Calculated properties

compound	system	functional	remark	result
MoH2Cp2 adsorbed on Mo(321) precovered with 10.8 H per nm²	lateral cell area: 1.67 nm²	rev-vdW-DF2	an adsorbate's ring lies on the surface, and has nearly left its metal	Bader net charge Q_ads -1.29 e; work function shift upon adsorption -1.20 eV; largest harmonic frequency of the adsorbed species 3148 1/cm
amorphous In-Ga-Zn oxide (In:Ga:Zn = 1:1:4)	Zn atom (bonded to 3 O; 3.96 Å from the defect) at interstitial H (charge -1; as a hydroxyl; nearest metals Zn at 2.5 Å, In at 2.6 Å, Zn at 2.9 Å, In at 2.9 Å and Zn at 3.4 Å)	LAK on r²SCAN geometries	such values missed their lab check; a learned potential made the glass; metals trap two of the electrons, and in HSE06 such forms are almost never as stable as charge +1; includes a lasting rearrangement of the glass	⁶⁷Zn quadrupolar coupling constant C_Q 60.9 MHz
amorphous GaZnO_x (Ga/Zn = 1/5)	O atom (neighbours Ga at 1.78 Å (which has 4 O), Ga at 1.83 Å (4 O), Zn at 2.00 Å (4 O)), quenched structure 1, no defects, broadening of 1 eV, energy axis shifted so the ZnO peak matches experiment	r²SCAN with half a core hole	not checked against measurements; a learned potential made the glass	O K-edge absorption cross section at the 1st of 3 peaks 1.21 Mb; oxygen K-edge photoabsorption cross section at peak 2 of 3 0.84 Mb; O K-edge XAS peak height (absolute cross section, 3rd of 3 peaks) 0.47 Mb
amorphous SiO2 slab bearing 4.1 OH per square nanometer of surface	band of the symmetric C-H stretch of CH3 bonded to O (the lower in wavenumber of 2 such; one mode per cell) at the reacting site after the step O-H* + O-Hf(OMe)3* → (O)2Hf(OMe)2* + MeOH (earlier: Hf(OMe)4 monomer binds at O-H and loses OMe as MeOH), A_cell = 1.5 nm²	r²SCAN+rVV10	not checked against measurements; one small patch, and a learned potential made the glass; the product may have lower forms	absolute IR intensity A per cell (E-field perpendicular to the surface) 1.5 km/mol